Simulation summary

| Compound | Symmetry | Functional | Mean Bader charge (Rb) [e] | Mean Bader charge (Th) [e] | Mean Bader charge (P) [e] | Mean Bader charge (Se) [e] |
|---|---|---|---|---|---|---|
| P6Rb7Se21Th2 | P-1 | r2SCAN+rVV10 | 0.83 | 2.24 | 0.49 | -0.63 |